Calculated properties

Calculations on aqueous [TeOF5]⁻ (octahedral, singlet) with B3LYP-D4/C-PCM with 12 explicit outer waters yield a mean length of the Te–F bonds of 1.925 Å, a mean distance from tellurium to its oxo oxygen atoms of 1.829 Å, a no. of H-bonds donated to outer H₂O of 0.00 and a no. of H-bonds accepted from outer H₂O of 3.